First-principles data

AlMe2Cl adsorbed on fluorinated bixbyite In2O3(111), with 10.1 F per nm², coverage 0.56 per nm², intact by rev-vdW-DF2//r²SCAN+rVV10 (remark: not checked against measurements; one of several forms of this termination; counts from the monomer, though the vapour can be largely dimers; a bond of the surface opens) → adsorption energy, negative when adsorption is favourable -2.15 eV
Si(NMe2)4 adsorbed on bare Cu(111), molecular adsorbate, areal density 1.14 nm⁻² by vdW-DF2 (remark: the same calculation in r2SCAN+rVV10 missed its lab check) → adsorption energy, negative when adsorption is favourable -0.69 eV
CH3C(CH2)CCH on CsCl-type RuSi(110) terminated by both Ru and Si by optB88-vdW//rev-vdW-DF2 (remark: the same calculation in rev-vdW-DF2 missed its lab check) → surface binding energy of the adsorbate, E_b (negative if bound) -2.35 eV, formation energy relative to CH4(g) and H2(g) 4.94 eV
TiCl4 on the chlorinated rutile TiO2(110) surface carrying 2.6 terminal and 2.6 bridging Cl atoms per nm², molecular adsorbate, areal density 0.87 nm⁻² by r²SCAN+rVV10 (remark: not checked against measurements; depends on the slab's thickness) → adsorption energy, negative when adsorption is favourable -0.66 eV
Al(C2H5)3(ads) on NiAl(110) with Al/Ni termination by r²SCAN+rVV10//rev-vdW-DF2 (remark: the same calculation in rev-vdW-DF2 missed its lab check) → surface binding energy of the adsorbate, E_b (negative if bound) -1.37 eV, ΔE_f (vs. Al(s), CH4(g), H2(g)) 3.51 eV
butanal adsorbed on Ru(0001), with a quarter layer of O in hcp hollows (2×2), molecular adsorbate, areal density 0.99 nm⁻² by vdW-DF2 (remark: not checked against measurements) → adsorption energy, negative when adsorption is favourable -0.37 eV
chlorine atom adsorbed on an amorphous HfO2 film surface with 6.7 × 10¹⁴ OH/cm², adsorbate loading of 0.84 per nm² by ωB97M-V//r²SCAN+rVV10 (remark: not checked against measurements; one small patch, and a learned potential made the glass) → adsorption energy, negative when adsorption is favourable -1.15 eV, binding energy relative to ½ Cl2 (negative = more stable than ½ Cl2) 0.10 eV
SiH3(NMe2) adsorbed on amorphous SiO2 with 4.1 OH per nm², coverage 0.69 per nm², intact by ωB97M-V//r²SCAN+rVV10 (remark: the same calculation in r2SCAN+rVV10 missed its lab check; one small patch, and a learned potential made the glass; the surface is metastable, as it has a lower form) → adsorption energy, negative when adsorption is favourable -0.79 eV
Hf(NEtMe)4 adsorbed on β-Si3N4(0001) with 6.0 F and 6.0 NH per nm², molecular adsorbate, areal density 0.67 nm⁻² by ωB97M-V//r²SCAN+rVV10 (remark: not checked against measurements) → adsorption energy, negative when adsorption is favourable -0.83 eV
acetic acid adsorbed on TiN(111), with a full layer of NH in the places of the next N, coverage 1.08 per nm², intact by vdW-DF2 (remark: not checked against measurements; an idealized termination) → adsorption energy, negative when adsorption is favourable -0.39 eV
RhCl(CO)2 adsorbed on Rh(111) precovered with 7.9 CO per nm², 1.01 nm² cell by r²SCAN+rVV10//rev-vdW-DF2 (remark: the same calculation in rev-vdW-DF2 missed its lab check on clean surfaces; an adsorbed state may be short-lived; the slab's lower magnetic state isn't used) → surface binding energy of the adsorbate, E_b (negative if bound) -2.87 eV, ΔΔE_ads vs. clean surface (positive = weaker binding) 1.27 eV
TiI4 adsorbed on Si(100)-(2×1), with one Cl on each dimer atom, coverage 0.85 per nm², intact by rev-vdW-DF2//r²SCAN+rVV10 (remark: not checked against measurements; at best metastable, as a reacted form is lower in r2SCAN+rVV10) → adsorption energy, negative when adsorption is favourable -0.38 eV
atomic O adsorbed on bare tetragonal SrTiO3(001), TiO2-ended, adsorbate loading of 0.83 per nm² by HSE06-D3//r²SCAN+rVV10 (remark: not checked against measurements; the real surface's reconstruction is left out) → adsorption energy, negative when adsorption is favourable -2.47 eV, binding energy relative to ½ O2 (negative = more stable than ½ O2) 0.24 eV
AlMe3 adsorbed on bare β-Ga2O3(010), coverage 0.73 per nm², intact by RPA@PBEsol//r²SCAN+rVV10 (remark: not checked against measurements; partly dissociated, with a bond stretched by over 18%; counts from the monomer, though the vapour can be largely dimers; the surface is metastable, as it has a lower form; at best metastable, as a reacted form is lower in r2SCAN+rVV10) → adsorption energy, negative when adsorption is favourable -2.35 eV
SiMe4 adsorbed on Ge(100)-(2×1), with one H on each dimer atom, molecular adsorbate, areal density 0.78 nm⁻² by RPBE-D3//r²SCAN+rVV10 (remark: not checked against measurements) → adsorption energy, negative when adsorption is favourable -0.30 eV
Si-terminated TiSi(210) (lattice constants b < c < a) with adsorbed Ti(C6H6)2 by r²SCAN+rVV10//rev-vdW-DF2 (remark: the same calculation in rev-vdW-DF2 missed its lab check) → surface binding energy of the adsorbate, E_b (negative if bound) -1.09 eV, ΔE_f (vs. Ti(s), CH4(g), H2(g)) 13.22 eV
AlMe2Cl adsorbed on 4H-SiC(0001), with one OH on each top Si atom, coverage 1.02 per nm², intact by RPA@PBEsol//r²SCAN+rVV10 (remark: not checked against measurements; an idealized termination; counts from the monomer, though the vapour can be largely dimers) → adsorption energy, negative when adsorption is favourable -0.76 eV
HCl adsorbed on diamond(111), with one H on each top C atom, coverage 1.14 per nm², intact by RPA+rSE@PBEsol//r²SCAN+rVV10 (remark: not checked against measurements) → adsorption energy, negative when adsorption is favourable -0.12 eV
SiH2(NMe2)2 adsorbed on a free monolayer of MoS2, molecular adsorbate, areal density 0.72 nm⁻² by RPBE-D3//r²SCAN+rVV10 (remark: not checked against measurements) → adsorption energy, negative when adsorption is favourable -0.53 eV
CH3CHCH2 adspecies on the Si termination of Mo3Si(110) by r²SCAN+rVV10//rev-vdW-DF2 (remark: the same calculation in rev-vdW-DF2 missed its lab check) → surface binding energy of the adsorbate, E_b (negative if bound) -0.82 eV, formation energy relative to CH4(g) and H2(g) 2.35 eV
SiH4/wurtzite ZnO(10-10) adsorption system, fluorinated surface with 11.9 fluorine atoms/nm², molecular adsorbate, areal density 0.75 nm⁻² by rev-vdW-DF2//r²SCAN+rVV10 (remark: not checked against measurements; the surface is metastable, as it has a lower form) → adsorption energy, negative when adsorption is favourable -0.24 eV
AlMe3 adsorbed on a free monolayer of MoSe2, coverage 0.66 per nm², intact by r²SCAN+rVV10 (remark: not checked against measurements; counts from the monomer, though the vapour can be largely dimers) → adsorption energy, negative when adsorption is favourable -0.54 eV
MoOBr_ad on the Si termination of tetragonal MoSi2(112) already bearing O adatoms at an areal density of 12.1 nm⁻², 1.24 nm² of surface per periodic cell by RPBE//rev-vdW-DF2 (remark: the same calculation in rev-vdW-DF2 missed its lab check on clean surfaces; the surface itself rearranges; the layer rearranges into a higher form than its reference, and a lower one may exist; the layer has a lower arrangement that the search missed; may include a further rebuilding of the surface) → surface binding energy of the adsorbate, E_b (negative if bound) -2.45 eV, ΔΔE_ads vs. clean surface (positive = weaker binding) 2.16 eV
XeF2 adsorbed on amorphous InGaZnO4 with 6.9 OH per nm², coverage 0.86 per nm², intact by r²SCAN+rVV10 (remark: not checked against measurements; one small patch, and a learned potential made the glass; the surface is metastable, as it has a lower form; at best metastable, as a reacted form is lower in r2SCAN+rVV10) → adsorption energy, negative when adsorption is favourable -0.74 eV